r²SCAN run on Ti₄Co [I4/m, tetragonal] finished: theoretical band gap = 0.00 eV
r²SCAN + SOC run on Li₆Hf₂ZrN₆ [P3̄1m, trigonal] finished: spin-orbit-induced spin splitting in the valence band = 0.00 meV, valence-band spin-splitting strength α_v = 0.00 eV Å, conduction-band spin splitting = 0.00 meV, linear spin-splitting coefficient of the conduction band = 0.00 eV Å
r²SCAN run on ScPt₇P₂ [I4/mmm, tetragonal] (remark: metallic, and in good metals electrons carry most of the heat) finished: bulk modulus divided by modulus of rigidity = 3.43, longitudinal elastic wave velocity (v_l) = 4.41 km/s, transverse acoustic velocity = 2.02 km/s, average sound velocity = 2.28 km/s, Debye temperature = 272 K, glass limit of κ_lat = 0.76 W/(m·K)
r²SCAN run on ordered PdIn₀.₅Al₀.₅ [P2₁, monoclinic] finished: CIE L* = 79, CIE 1976 a* coordinate = 1, CIE 1976 b* coordinate = 0.00, C* (CIELAB color) = 1